According to HSE06, monoclinic Ta2Nb7(0 1 0) surface [C2/m, no. 12] (9.3 Å film) has a theoretical band-gap energy of 0.00 eV.
At the sX-LDA level, the (11-20) surface of MgPb2SSe2 [P3m1] (8.2 Å film) shows a theoretical band-gap energy of 1.93 eV.
At the PBEsol level, tetragonal YNbAsO(1 0 0) surface [P4/nmm, no. 129] (5.9 Å film) shows a theoretical band-gap energy of 0.00 eV.
At the PBEsol level, tetragonal Hf4MnFe3(1 1 0) surface [P4/mmm, no. 123] (11.0 Å film) shows a theoretical band-gap energy of 0.00 eV.
According to HISS, trigonal BaCo2F6(11-20) surface [P-31m, no. 162] (8.0 Å film) has a theoretical band-gap energy of 6.15 eV.
According to r²SCAN, a slab cut parallel to the (100) plane of TiNb2Ga2 (about 14 Å thick (on the ordered crystal's own axes), with Ge for the outermost Ga) has a theoretical band-gap energy of 0.00 eV.
At the HSE06 level, tetragonal W5Mo(1 1 0) surface [P4/mmm, no. 123] (8.9 Å film) shows a theoretical band-gap energy of 0.00 eV.
At the HSE03 level, tetragonal MoCo2Cu [I4/mmm, no. 139] shows a theoretical band-gap energy of 0.00 eV.
At the HSE06 level, monoclinic BiSb2GaSe6 [Cm, no. 8] shows a theoretical band-gap energy of 0.85 eV.
According to HSE06, the (0001) surface of Mg8Ag6Sn [R-3] (11.2 Å film) has a theoretical band-gap energy of 0.00 eV.
According to HSE06, tetragonal CdTe [I4/m, no. 87] has a theoretical band-gap energy of 1.66 eV. When CdTe (F-43m) is measured, the band gap is 1.45 eV (298 K).
At the HSE03 level, L12 FePd3(3 1 1) surface (3.5 Å film) shows a theoretical band-gap energy of 0.00 eV. Experiment gives bulk FePd3 (Pm-3m) a band gap of 0 eV (a metal, no gap).
According to HSE06, trigonal Li2Nb2Se3S [P3m1, no. 156] has a theoretical band-gap energy of 1.04 eV.
According to HSE06, cubic PtS2 [Fd-3m, no. 227] has a theoretical band-gap energy of 2.13 eV. Measurements on PtS2 (P-3m1) find a band gap of 0.95 eV (layer-type structure).
At the BEEF-vdW level, tetragonal Ag8Ge [I4/mmm, no. 139] shows a theoretical band-gap energy of 0.00 eV.
At the LDA level, a two-dimensional (2D) nanosheet of monoclinic Mg2VI6 [C2/m, no. 12] (2 layers) shows a theoretical band-gap energy of 0.93 eV.